Simulation summary

formula; case; functional; remark; broken backbonds per supercell
initially clean Nb(110) after adsorption of 13.0 S atoms per nm²; 0.92 nm² cell; r²SCAN+rVV10; a rebuilt layer, which a real surface needn't reach; 22
initially clean Pd(111) after adsorption of 7.6 Br atoms per nm²; 0.79 nm² cell; r²SCAN+rVV10; "a rebuilt layer, which a real surface needn't reach; its electronic state is in doubt; r2SCAN+rVV10's magnetism here may be an artefact"; 8
initially clean Ag(111) after adsorption of 6.9 S atoms per nm²; 0.86 nm² cell; r²SCAN+rVV10; a rebuilt layer, which a real surface needn't reach; 19
Cl-covered In0.5Ga0.5As(110) at a coverage of 11.0 Cl atoms/nm², starting from the clean surface; 1.46 nm² cell; r²SCAN+rVV10; "a rebuilt layer, which a real surface needn't reach; the alloy is an ordered stand-in"; 15
initially bare GaN(10-10) with 1.0 N per nm² removed and 3 Br put in place of each; 0.99 nm² cell; r²SCAN+rVV10; -; 0
(101)-oriented anatase-phase TiO2 with HCl adsorbed on its previously bare surface at an areal density of 7.8 nm⁻²; 1.16 nm² cell; r²SCAN+rVV10; a rebuilt layer, which a real surface needn't reach; 2
originally adsorbate-free Si(100) with buckled dimer rows in p(2×2) order, with 6.8 HBr nm⁻² added by adsorption; 1.18 nm² cell; r²SCAN+rVV10; a rebuilt layer, which a real surface needn't reach; 6
β-Si3N4(0001) with 6.0 OH and 6.0 NH per nm², after adsorbing 1.3 HF per nm²; 1.50 nm² cell; r²SCAN+rVV10; "a rebuilt layer, which a real surface needn't reach; the starting surface has a lower form"; 11